According to r2SCAN, Ti5Ni2Zn4 in No. 55 has a crystal density of 6.43 g/cm³, an energy relative to competing phases of -4 meV per atom, an energy of cohesion of 3.84 eV/atom and a N(E_F) of 0.65 per eV per atom.

At the RPA, on RPBE's structures level, a (0001) slab of Ni3Ti-type HfPt3 shows a CO adsorption energy (RPA) of -1.23 eV.